compound	space group	system	theory	remark	result	experimental value
zirconium(IV) sulfide (ZrS2)	P63mc	-	PBE	-	computed smallest direct gap 1.435 eV	-
TaN	P-62m	-	LDA	-	density of states within about 0.2 eV of the Fermi level 0.095 states/eV per atom	-
ThSb	-	(001) film, about 13 Å thick	PBEsol	-	work function 3.66 eV	-
E-phase TiNiSi	-	(100) face, 12.2 Å film	LDA	doubtful: it includes the strain energy of another functional's geometry	surface energy 3.12 J/m2	-
Sc2Ta2Al3	Cmmm	neutral Al antisite on the Sc site, 28-atom cell, from the pure elements	PET-OMat-S (machine-learned potential)	-	formation energy 0.58 eV	-
cadmium tin phosphide (CdSnP2)	R3m	-	PBEsol	-	formation energy -0.01 eV/atom	CdSnP2 (I-42d): formation enthalpy = -89.8 kJ/mol
rock salt lead(II) selenide	-	(110) face, 4.3 Å film	revPBE	-	ionization energy 4.49 eV	-
ordered Ge0.5Si0.5O2	C2221	-	rSCAN	doubtful: it includes the strain energy of another functional's geometry	formation energy -2.41 eV/atom	-